Computed values

PBE+D3 predicts that Al3As2P in P3m1, #156 (remark: without LO-TO splitting) has a highest-frequency Γ mode without LO–TO splitting of 428 cm^-1. DFT (PBEsol) gives ordered Ru2Ge0.5Sn0.5 in P-6m2, #187 a DOS near E_F (about ±0.2 eV) of 1.432 states/eV per atom, a spin polarization ratio near the Fermi energy of -27.98 % and a largest atomic spin magnetic moment of 0.492 μ_B.